- orthorhombic tridymite (silicon(IV) oxide) (C222_1, orthorhombic): r²SCAN shear modulus (Hill average) 27.64 GPa, Young's modulus (Hill average) 57.15 GPa; vs measured: SiO2 (amorphous): shear modulus = 30 GPa, Young's modulus = 70 GPa (293 K)
- Al2NP (P3m1, trigonal): GGA-PBE shear modulus (Hill average) 52.54 GPa, Young's modulus (Hill average) 135.6 GPa, elastic constant C11 167.6 GPa, elastic constant C12 81.28 GPa, elastic constant C13 59.39 GPa, elastic constant C33 241.1 GPa